Simulation summary

We ran r2SCAN+rVV10 with HSE06 band edges on Fm-3m Ag(110) on F-43m SiGe(110) (remark: this method failed a lab check: a barrier's change between two metals on one substrate) and found that its electron barrier is 0.789 eV and its hole barrier is 0.219 eV.
We ran r2SCAN+rVV10 on TeO2 on MoTe2 and found that its binding energy is 15.9 meV/Å², its spacing is 3.36 Å and its interface dipole is -0.0511 eV.